| formula | system | theory | remark | ΔE$_{rxn}$ (electronic) [eV] | Gibbs free energy of reaction at 200 °C and 1 bar partial pressure of each gas [eV] | Gibbs free energy of reaction at 300 °C and 1 bar partial pressure of each gas [eV] | Gibbs free energy of reaction at 400 °C and 1 bar partial pressure of each gas [eV] |
|---|---|---|---|---|---|---|---|
| reaction 1/4 Mo(s) + MoO2F2(g) → 3/4 MoO2(s) + 1/2 MoOF4(g) | - | optB88-vdW//rev-vdW-DF2 | this method missed its lab check, putting depositions too far uphill | -1.39 | -0.78 | -0.66 | -0.55 |
| reaction 3/13 Al3Ti(s) + Ti(CH3)Cl3(g) → 9/13 AlCl3(s) + TiC(s) + 3/13 TiCl4(g) + 3/2 H2(g) | - | RPBE//rev-vdW-DF2 | this method missed its lab check, putting depositions too far uphill | -0.28 | -0.47 | -0.46 | -0.46 |
| the reaction 9/2 Mo3Si(s) + Mo(PF3)6(g) → 17/4 Mo3P(s) + 7/4 MoP(s) + 9/2 SiF4(g) | - | RPBE//rev-vdW-DF2 | this method missed its lab check, putting depositions too far uphill | -14.39 | -17.03 | -17.53 | -18.02 |
| reaction 3/2 [RhCl(PF3)2]2(g) + 11/2 SiH4(g) → Rh3Si4(s) + 6 PF3(g) + 3/2 SiCl2(g) + 11 H2(g) | - | optB88-vdW//rev-vdW-DF2 | this method missed its lab check, putting depositions too far uphill | -2.01 | -10.11 | -11.61 | -13.13 |
| net reaction Ru(PF$_{3}$)$_{5}$(gas) + 15 CH$_{3}$CH(CH$_{3}$)OH(gas) → Ru(solid) + 15 CH$_{3}$C(CH$_{3}$)O(gas) + 5 PH$_{3}$(gas) + 15 HF(gas) | - | RPBE//rev-vdW-DF2 | this method missed its lab check, putting depositions too far uphill | 15.50 | -2.08 | -5.16 | -8.26 |
| reaction 1/2 [CoCl2]2(g) + 2 AlI3(g) → Co(s) + 2 AlClI2(g) + I2(g) | - | optB88-vdW//rev-vdW-DF2 | this method missed its lab check, putting depositions too far uphill | -0.78 | -0.99 | -1.03 | -1.07 |
| reaction IrCp(CO)2(g) + 5 HCOOH(g) → Ir(s) + 12 CO(g) + 15/2 H2(g) | - | rev-vdW-DF2 | this method missed its lab check, putting depositions too far uphill | 12.85 | 1.79 | -0.08 | -1.96 |
| reaction 2 MoOCl3(g) + 2 SiH4(g) → Mo(s) + MoO2Cl2(g) + 2 SiCl2(g) + 4 H2(g) | - | RPBE//rev-vdW-DF2 | this method missed its lab check, putting depositions too far uphill | 0.38 | -1.33 | -1.65 | -1.97 |
| the reaction CoCp(CO)2(g) + 2 SiHCl3(g) + 1/2 H2(g) → CoSi(s) + SiCl4(g) + CpH(g) + 2 CO(g) + 2 HCl(g) | - | rev-vdW-DF2 | this method missed its lab check, putting depositions too far uphill | 2.04 | 0.37 | 0.04 | -0.28 |
| the reaction NiCp2(g) + 4 SiH2I2(g) → NiSi2(s) + 2 CpH(g) + 2 SiI4(g) + 3 H2(g) | - | rev-vdW-DF2 | this method missed its lab check, putting depositions too far uphill | -2.34 | -3.03 | -3.18 | -3.33 |
| the reaction 1/3 Rh(s) + HI(g) → 1/3 RhI3(s) + 1/2 H2(g) | - | rev-vdW-DF2 | not checked against measurements | -0.74 | -0.26 | -0.17 | -0.08 |
| the reaction Ru(PhEt)(chd)(g) → Ru(s) + 19/2 C(s) + 9/2 CH4(g) | PhEt: ethylbenzene, chd: 1,3-cyclohexadiene | optB88-vdW//rev-vdW-DF2 | this method missed its lab check, putting depositions too far uphill | -5.65 | -8.01 | -8.45 | -8.86 |
| the reaction Ti(CH3)Cl3(g) + 4 Si2Cl6(g) + 2 H2(g) → TiSi2(s) + 6 SiCl4(g) + CH4(g) + 3 HCl(g) | - | RPBE//rev-vdW-DF2 | this method missed its lab check, putting depositions too far uphill | 0.80 | -0.71 | -1.01 | -1.30 |
| the reaction Ru(acac)2(CO)2(g) + SiCl4(g) + 9 H2(g) → RuSi(s) + 5 C2H4(g) + 2 CO(g) + 4 HCl(g) + 4 H2O(g) | acac: acetylacetonate | r²SCAN+rVV10//rev-vdW-DF2 | this method missed its lab check, putting depositions too far uphill | 4.84 | 1.59 | 0.77 | -0.02 |
| reaction Ni(iPr-dad)2(g) + 2 SiH3Cl(g) → NiSi(s) + 10/3 CH3CHCH2(g) + SiCl2(g) + 2 CH3CN(g) + 2 HCN(g) + 5 H2(g) | iPr-dad: 1,4-diisopropyl-1,4-diazabutadiene | optB88-vdW//rev-vdW-DF2 | this method missed its lab check, putting depositions too far uphill | 7.01 | -1.92 | -3.53 | -5.15 |
| reaction 3 Pt(MeCp)(CH3)3(g) + SiHCl3(g) → Pt3Si(s) + 3 cyclo[C(CH2)CHCHCHCH](g) + 2 C2H4(g) + 5 CH4(g) + 3 HCl(g) | - | optB88-vdW//rev-vdW-DF2 | this method missed its lab check, putting depositions too far uphill | -0.85 | -7.05 | -8.20 | -9.33 |
| reaction 2 CoCp(CO)2(g) + 5 Al(CH3)3(g) + 15/2 H2(g) → Co2Al5(s) + 2 CH3CHCH2(g) + 2 C2H4(g) + 4 CO(g) + 10 CH3(g) + 5 CH4(g) | - | RPBE//rev-vdW-DF2 | this method missed its lab check, putting depositions too far uphill | 11.06 | 5.66 | 4.50 | 3.39 |
| reaction 3 IrF6(g) + 19/6 Si3H8(g) → Ir3Si5(s) + 9/2 SiF4(g) + 38/3 H2(g) | - | optB88-vdW//rev-vdW-DF2 | this method missed its lab check, putting depositions too far uphill | -46.68 | -52.06 | -53.07 | -54.11 |
| reaction Co(CO)3(NO)(g) + 3/2 Al(CH3)2Cl(g) → CoAl(s) + 1/2 AlCl3(g) + HCN(g) + 4 CO(g) + 2 H2(g) + CH4(g) | - | r²SCAN+rVV10//rev-vdW-DF2 | this method missed its lab check, putting depositions too far uphill | 2.84 | -1.17 | -1.88 | -2.59 |
| reaction Ti(CH3CH(CH3)O)4(g) + 3/2 [Al(N(CH3)2)3]2(g) → Al3Ti(s) + 4 CH3C(CH3)O(g) + 9 CH3NCH2(g) + 13/2 H2(g) | - | r²SCAN+rVV10//rev-vdW-DF2 | this method missed its lab check, putting depositions too far uphill | 23.50 | 8.42 | 5.78 | 3.13 |
| reaction 8 Mo(s) + Zn(C2H5)2(g) → 4 Mo2C(s) + Zn(s) + 5 H2(g) | - | optB88-vdW//rev-vdW-DF2 | this method missed its lab check, putting depositions too far uphill | -1.65 | -4.67 | -5.07 | -5.50 |
| reaction 1/2 [IrCl3]2(g) + 1/2 Si2H6(g) → IrSi(s) + 3 HCl(g) | - | rev-vdW-DF2 | this method missed its lab check, putting depositions too far uphill | -3.49 | -4.69 | -4.93 | -5.16 |
| reaction MoI$_{4}$(g) + 6 SiH$_{2}$I$_{2}$(g) → MoSi$_{2}$(s) + 4 SiI$_{4}$(g) + 6 H$_{2}$(g) | - | optB88-vdW//rev-vdW-DF2 | this method missed its lab check, putting depositions too far uphill | -2.86 | -3.74 | -3.88 | -4.04 |
| reaction 10 Mo(s) + (CH3)3CNH2(g) → 4 Mo2C(s) + Mo2N(s) + 11/2 H2(g) | - | r²SCAN+rVV10//rev-vdW-DF2 | not checked against measurements | -0.18 | -3.91 | -4.42 | -4.95 |
| reaction Sc(MeCp)3(g) + 3/2 [AlI3]2(g) + 3 H2(g) → Al3Sc(s) + 3 cyclo[C(CH2)CHCHCHCH](g) + 9 HI(g) | - | optB88-vdW//rev-vdW-DF2 | this method missed its lab check, putting depositions too far uphill | 15.78 | 10.41 | 9.46 | 8.52 |
| reaction IrF6(g) + 7 AlI3(g) → IrAl(s) + 6 AlFI2(g) + 9/2 I2(g) | - | RPBE//rev-vdW-DF2 | this method missed its lab check, putting depositions too far uphill | -6.45 | -8.25 | -8.61 | -8.97 |
| reaction Pt(PF3)4(g) + SiH3N(CH3)2(g) → PtSi(s) + HN(CH3)2(g) + 4 PF3(g) + H2(g) | - | rev-vdW-DF2 | this method missed its lab check, putting depositions too far uphill | 0.43 | -2.60 | -3.18 | -3.75 |
| reaction 4 IrAl(s) + [Al(N(CH3)2)3]2(g) → 6 AlN(s) + 4 Ir(s) + 3 C(s) + 9 CH4(g) | - | RPBE//rev-vdW-DF2 | this method missed its lab check, putting depositions too far uphill | -10.54 | -15.96 | -16.92 | -17.86 |
| the reaction 2 Ru(dmbd)(CO)3(g) + 3 SiHCl3(g) → Ru2Si3(s) + 6 C2H2(g) + 6 CO(g) + H2(g) + 9 HCl(g) | dmbd: 2,3-dimethylbutadiene | rev-vdW-DF2 | this method missed its lab check, putting depositions too far uphill | 24.78 | 11.33 | 8.89 | 6.45 |
| reaction Nb(CH3)3Cl2(g) + 37/4 SiH2Cl2(g) → NbSi2(s) + 17/4 SiCl4(g) + 3 SiH3CH3(g) + 3 H2(g) + 7/2 HCl(g) | - | r²SCAN+rVV10//rev-vdW-DF2 | this method missed its lab check, putting depositions too far uphill | -1.14 | -2.35 | -2.58 | -2.80 |
| reaction 10 TaN(s) + (CH3)2NNH2(g) → 2 Ta5N6(s) + 2 CH4(g) | - | r²SCAN+rVV10//rev-vdW-DF2 | not checked against measurements | -3.51 | -4.49 | -4.64 | -4.78 |
| reaction 2 NiCp2(g) + 2 SiHCl3(g) + 2 H2(g) → Ni2Si(s) + SiCl4(g) + 4 CpH(g) + 2 HCl(g) | - | optB88-vdW//rev-vdW-DF2 | this method missed its lab check, putting depositions too far uphill | -1.69 | -2.21 | -2.37 | -2.51 |